First-principles data

NaNbI$_2$Cl$_6$ (P$\bar{1}$)
functional: HSE06
calculated least direct gap: 1.72 eV

LaSe$_2$ (P2$_1$/c)
functional: HSE06
calculated least direct gap: 1.24 eV

stannite Cu2CdGeSe4 (I-42m)
functional: r²SCAN+rVV10
calculated least direct gap: 0.17 eV
experiment: band gap 1.29 eV (α, stannite type)

olivine-type Mg$_2$SiS$_4$ (Pnma)
functional: HSE06
calculated least direct gap: 4.03 eV

Ag$_2$ScGaF$_{12}$ (P$\bar{1}$)
functional: HSE06
calculated least direct gap: 2.50 eV

Ba$_3$HBr$_5$ (Amm2)
functional: HSE06
calculated least direct gap: 4.65 eV

rhombohedral PrOF
functional: HSE06
remark: 4f levels left out
calculated least direct gap: 5.94 eV

KBH$_4$ (P3m1)
functional: HSE06
calculated least direct gap: 7.70 eV

delafossite CuRhO$_2$
functional: HSE06
calculated least direct gap: 3.01 eV

AlPO$_4$ (Cc)
functional: HSE06
calculated least direct gap: 7.61 eV

RbCaAs (P4/nmm)
functional: LDA
calculated least direct gap: 1.54 eV

Na3YF6 (R3)
functional: HSE06
calculated least direct gap: 8.92 eV